{"formula": "WP", "sg": "Fm-3m", "case": "P = 2.5 GPa", "xc": "PET-OMat-S (machine-learned potential)", "enthalpy relative to the WC type structure [meV/atom]": 779.6}